Simulation summary

crystal & space group & system & method & Seebeck coefficient at 600 K (doping 1e+18 per cm³) [μV/K] & Seebeck coefficient at 600 K (doping 1e+19 per cm³) [μV/K] & Seebeck coefficient at 600 K (doping 1e+20 per cm³) [μV/K] \\
\hline
monoclinic YAl$_7$N$_8$ & #8 & electron transport & HSE06 + spin-orbit coupling & -427 & -235 & -82 \\